KNbO3 in Pm-3m, at 16 GPa by HSE06 hybrid DFT (remark: doubtful) -> orientationally averaged effective hole mass (harmonic average) 1.305 m₀
Cr3Re2W6 in C2/m by PET-OMat-S (machine-learned potential) -> enthalpy of formation 0.09 eV/atom
AgLiP2Sr2 in Pmmn by r2SCAN meta-GGA -> mass density 4.277 g/cm³, mean nearest-neighbour distance 2.748 Å
Co6NbTi5 in Cmmm by r2SCAN meta-GGA -> mean density of states in a window of roughly ±0.4 eV centred on EF 0.660 states/eV per atom, spin polarization near EF 66.96 %, largest local spin magnetic moment μ_spin 1.456 Bohr magnetons